DFT results

- GeLa2Rh3 [P63/mmc, #194], neutral rhodium vacancy, vs. pure elements, 36 atoms/cell: BEEF-vdW (remark: doubtful: it includes the strain energy of another functional's geometry) defect formation enthalpy ΔH_f 1.92 eV
- aluminum antimonide (AlSb) [F-43m, #216], lithium replacing aluminum, 1 out of 27: r2SCAN+rVV10 (remark: doubtful) ΔE_sub 1.13 eV
- CaRuP [P4/nmm]: PET-OMAD-S (machine-learned potential) mean atomic volume 18.1 Å3/atom
- RuAl2 [Fddd], Bi substituting for Al, 1 in 16: PBEsol ΔE_sub 3.85 eV
- AuInPdY(110) [F-43m, #216], 7.2 Å slab: r2SCAN+SOC DOS within ~0.2 eV of E_F 0.453 states/eV per atom
- Br2IK [R-3m, #166], selenium replacing bromine, 1 out of 14: r2SCAN+rVV10 computed largest eigenvalue gap in the neighborhood of the Fermi level 1.509 eV
- beta-lead(II) oxide: rev-vdW-DF2 (remark: doubtful) hole effective mass m_h* harmonically averaged over directions 2.203 m₀
- NiPt(11-20) [P3m1, #156], 8.0 Å slab: LDA net magnetic moment μ 0.53 μ_B/atom
- rocksalt tin telluride, iron replacing tin, 1 out of 16: HISS total magnetic moment per cell 4 Bohr magnetons, maximum local spin moment 3.643 Bohr magnetons
- Hf2RuSi2(100) [P4/mbm, #127], 9.4 Å slab: r2SCAN+SOC (remark: doubtful: it includes the strain energy of another functional's geometry) γ_surf 2.45 J m-2
- AlAsGaN(100) [Pmn21, #31], 3.5 Å slab: r²SCAN electron affinity 3.39 eV
- Br4KRb2Tl [P2/m, #10], neutral rubidium vacancy (site 2 of 2), supercell of 32 atoms: r²SCAN computed largest eigenvalue gap in the neighborhood of the Fermi level 4.060 eV, computed HOMO-LUMO energy gap ΔE_HL 0.000 eV
- AlGa4N8ScY2 [Amm2, #38]: SCAN0 photon energy at which the absorption coefficient reaches 10 μm⁻¹ 4.823 eV, reflectivity at 589 nm 15.60 %, refractive index at a wavelength of 589 nm 2.306, absorption index k at 589 nm 0.000, refractive index at a wavelength of 193 nm 3.342, absorption index k at 193 nm 1.038
- GaNi2Y2(100) [Immm, #71], 6.2 Å slab: r²SCAN workfunction 3.42 eV
- Ca4Sr3, (101) slab, approximately 9 Å thick, {710} in cubic notation, with yttrium replacing the outermost calcium: PBEsol mean nearest-neighbour distance 3.695 Å, distance between the outermost atomic planes 7.321 Å, separation between a replacement atom and the closest atom in the rest of the thin film 3.464 Å
- disodium cyanamide (Na2CN2) [C2/m, #12]: PBEsol E_form -0.49 eV per atom
- alpha-copper(II) orthovanadate, aluminum replacing copper (4-fold site), 1 out of 6: r2SCAN+rVV10 (remark: doubtful: it includes the strain energy of another functional's geometry) ΔE_sub -5.14 eV
- CaAg2Ga [R-3m], (10-10) surface, 3.9 Å film: HSE06 (remark: doubtful: it includes the strain energy of another functional's geometry) γ_surf 0.81 J m-2
- Al5CaNiPd [Imm2, #44]: MGGAC DOS within ~0.2 eV of E_F 0.300 states/eV per atom
- Ge2Sn3 [Cm, #8], indium replacing tin (site 6 of 6), 1 out of 18: r²SCAN ΔE_sub -0.13 eV
- Sr2Cu [I4/mcm], Ni substituting for Cu, 1 in 8: LDA ΔE_sub 0.23 eV
- FePt4 [I4/m, #87]: PBEsol E_form -0.11 eV per atom
- AsS2Se13Sn6Ti2 [Cm, #8]: rVV10 cell parameter a 13.74 Å, b-axis lattice constant 7.731 Å, unit-cell edge length c 13.47 Å
- Cr3Cu2SbSe8 [R-3m, #166], neutral selenium vacancy (next to 2 Cr, 1 Cu and 1 Sb), supercell of 28 atoms: HSEsol total magnetic moment per cell 17.69 Bohr magnetons, maximum local spin moment 3.216 Bohr magnetons
- Ca2InIr2Sn3(010) [Cm, #8], 6.5 Å slab: HSE12s workfunction 3.92 eV
- LaPdSi(11-20) [P63/mmc, #194], 8.4 Å slab: MS-PBEl (remark: doubtful: it includes the strain energy of another functional's geometry) γ_surf 1.28 J m-2
- BaS4Se2Ta2 [Cm, #8]: HSE06 E_form -1.18 eV per atom
- Ba3Hg10In [C2/m, #12], neutral indium antisite on the mercury site (11-fold site), supercell of 28 atoms: r2SCAN+SOC DOS within ~0.4 eV of E_F 0.460 states/eV per atom
- IrMnTiZn(110) [F-43m, #216], 4.2 Å slab: r²SCAN (remark: doubtful) workfunction 4.25 eV
- Ni4Sb2Y [P42/mnm, #136], neutral antimony vacancy, supercell of 28 atoms: r²SCAN DOS within ~0.4 eV of E_F 0.787 states/eV per atom
- NbO5V(010) [P21/m, #11], 3.7 Å slab: r2SCAN+D3(BJ) electron affinity 4.84 eV
- Ge4MnNi3Y2 [C222, #21], platinum replacing nickel (4-fold site), 1 out of 9: PBEsol+DMFT (remark: not the ground state) largest long-lived d-shell local moment in the paramagnetic state 3.022 Bohr magnetons, highest instantaneous on-site magnetic moment of the d electrons 3.306 Bohr magnetons